Task: estimate the PBE+D3(BJ) result for the (11-20) surface of InAl4P5 (R3m) (7.8 Å film).
Answer: theoretical band gap E<sub>g</sub> 1.4 eV

Q: What does PBE0@PBE give for Al<sub>2</sub>InP<sub>2</sub>As (Imm2, #44)?
A: The theoretical band gap E<sub>g</sub> is 2.5 eV.

In experiments on bulk InN (wurtzite, P63mc), the band gap is 0.7 eV (298 K, approximate).
Q: What does GGA-PBE give for hexagonal indium nitride(11-20) surface (9.0 Å film)?
A: The theoretical band gap E<sub>g</sub> is 0.4 eV.

Q: What does GGA-PBEsol give for a (100) thin film of ordered W<sub>0.5</sub>Mo<sub>0.5</sub>Si<sub>2</sub> (about 8 Å thick ({001} on the underlying tetragonal axes), with As for the outermost Si)?
A: The theoretical band gap E<sub>g</sub> is 0.0 eV.

When CsF (Fm-3m) is measured, the band gap is 9.9 eV (rocksalt).
Task: estimate the r²SCAN result for rock salt cesium fluoride (Fm-3m, #225).
Answer: theoretical band gap E<sub>g</sub> 6.1 eV

Task: estimate the HSE result for barium orthotitanate (I4/mmm, #139).
Answer: theoretical band gap E<sub>g</sub> 3.2 eV

Q: What does PBE0@PBE give for ordered Mg<sub>0.5</sub>Zn<sub>0.5</sub>Se(11-20) surface (P3m1, #156) (6.2 Å film)?
A: The theoretical band gap E<sub>g</sub> is 4.2 eV.

Q: What does GGA-PBEsol give for a (010) thin film of MoNb (about 9 Å thick ({110} on the underlying cubic axes), with Ti for the outermost Mo)?
A: The theoretical band gap E<sub>g</sub> is 0.0 eV.

Q: What does HSE06@PBE give for ordered Mg<sub>0.8</sub>Zn<sub>0.2</sub>O(010) surface (Immm, #71) (8.4 Å film)?
A: The theoretical band gap E<sub>g</sub> is 4.5 eV.

Task: estimate the TPSS result for the (100) surface of Ga2Al3P2As3 (Imm2) (5.9 Å film).
Answer: theoretical band gap E<sub>g</sub> 0.2 eV

As measured, LiNbO3 (trigonal, R3c) has a band gap of 4.2 eV (single crystal).
Task: estimate the GW (G0W0 from PBE) result for ilmenite lithium niobate.
Answer: theoretical band gap E<sub>g</sub> 5.8 eV

Task: estimate the HSE06@PBE result for a sheet of SnCdSSe (R3m) (2 layers).
Answer: theoretical band gap E<sub>g</sub> 1.3 eV